At the r²SCAN level, MgCdSTe (Pmm2) (-1.5% biaxial strain in the (001) plane) shows an E_strain of 1.987 meV atom⁻¹ and an average in-plane stress (σ_xx + σ_yy)/2 (tensile > 0) of -0.699 GPa. According to r²SCAN, Eu2FeH6 (Fm-3m) has a net magnetic moment μ of 1.6 μB per atom. According to r²SCAN, CsCoS2 (Immm) (-2.4% [001] uniaxial strain) has a lowest q = 0 optical phonon frequency ν_opt (minus sign if imaginary) of 20.31 1/cm. According to r²SCAN, LaBiO2I2 (P4mm) has a harmonic mean of the directional hole effective masses of 0.738 m₀.